Simulation summary

Compound; Space group; System; Theory; Computed smallest direct gap [eV]
RbTlS(110) surface; No. 12; film 16.8 angstroms in thickness; HSE06 hybrid DFT; 1.990